Calculated properties

We ran DFT (LDA) on S2 Se4 Ti3 (space group P3m1) (under biaxial strain of -0.5% in the (0001) plane) and found that its density of states within about 0.2 eV of the Fermi level is 0.321 states/eV per atom, its energy relative to the unstrained cell is 0.556 meV/atom and its mean in-plane stress, positive in tension is -0.828 GPa.